First-principles data

r2SCAN meta-GGA predicts that Ba3O2(O2) (Cmcm) has a bulk modulus of 65 GPa. r2SCAN meta-GGA predicts that Hf2 Lu1 Re6 (R3̄m) has a bulk modulus of 259 GPa. r2SCAN meta-GGA predicts that Al2 Ga8 Mg3 P16 Sn3 (P4̄2c) has a bulk modulus of 77 GPa. r2SCAN meta-GGA gives Cu16 Nb6 O48 Ta9 W1 (C2) a bulk modulus of 61 GPa. r2SCAN meta-GGA gives tetragonal V₂O(PO₄) a bulk modulus of 178 GPa. r2SCAN meta-GGA gives ReOsB3 (P63mc) a bulk modulus of 358 GPa. r2SCAN meta-GGA predicts that BaLaMgWO5N (P1) has a bulk modulus of 132 GPa. r2SCAN+rVV10 predicts that CuPt-ordered InSb₀.₅As₀.₅ has a bulk modulus of 51 GPa.